Within PBEsol ΔSCF on r2SCAN+rVV10 geometries, a C atom (bonded to H and 2 O) of intact adsorbed HCOOH on Ir(111), with a quarter layer of O in fcc hollows (2×2) (coverage 0.98 per nm²) (remark: not checked against measurements) is found to have a C 1s binding energy shift vs. gaseous HCOOH (reference C bonded to H and 2 O) after adding the work function of the surface without the adsorbate of -2.43 eV.